First-principles data

At the r2SCAN meta-GGA level, an O vacancy holding two H (charge +2) in amorphous In-Ga-Zn oxide (In:Ga:Zn = 4:2:3) (remark: not checked against measurements; a learned potential made the glass; with the core hole its sign may differ) shows a 1σ of the initial-state O 1s ΔBE across 6 sites (mean over non-OH O within 4 Å of the defect, vs. the same atoms without the defect) of 0.07 eV.